B substituting for Si at the Σ3 (111)[1-10] symmetric tilt grain boundary in diamond-cubic Si, charge state -1, one solute atom per 1.16 nm²
functional: DFT-HSE06
remark: not checked against measurements; no finite-size charge correction
segregation energy from a substitutional site in bulk Si (negative if bound) (most stable site): 0.01 eV